PBEsol+D3(BJ) run on cubic perovskite LAO finished: calculated band gap = 3.44 eV [measured: LaAlO3 (amorphous): band gap = 5.6 eV]
PBEsol run on Y2AuAlSe5 [P3m1] finished: calculated band gap = 0.00 eV
HSE06@PBE run on 2H-tungsten diselenide finished: calculated band gap = 1.38 eV [measured: band gap = 1.2 eV (layer-type)]
optB86b-vdW run on rhombohedral Nb2CSi [R-3m], at 5 GPa finished: calculated band gap = 0.00 eV
LDA run on hexagonal ordered W0.25Mo0.75N [P6_3mc] finished: calculated band gap = 0.00 eV
HSE06 run on trigonal ordered CdS0.5Se0.5 [P3m1] finished: calculated band gap = 1.80 eV
WC run on tetragonal ordered PbSn0.5Ge0.5 [P-4m2] finished: calculated band gap = 0.00 eV
HSE06 run on orthorhombic zinc monoantimonide [Pbca], +2% [100] uniaxial strain, lateral dimensions fixed finished: calculated band gap = 0.64 eV [measured: unstrained ZnSb (Pbca): band gap = 0.56 eV (298 K, from conductivity slope or optical absorption edge, not stated which)]
r2SCAN0 run on cubic magnesium stannide finished: calculated band gap = 0.00 eV [measured: band gap = 0.21 eV (antifluorite, 298 K)]
HSE06@PBE run on Cd4S3Se [Cm], -1.5% biaxial strain in the (001) plane finished: calculated band gap = 1.70 eV
r2SCAN run on wurtzite aluminum arsenide [P6_3mc], biaxially strained by +1.2% in the (10-10) plane finished: calculated band gap = 1.96 eV [measured: unstrained AlAs (F-43m): band gap = 2.2 eV (0 K)]
GW (G₀W₀@PBE) run on hexagonal CaHBr (calcium hydride bromide) [P6_3/mmc] finished: calculated band gap = 5.34 eV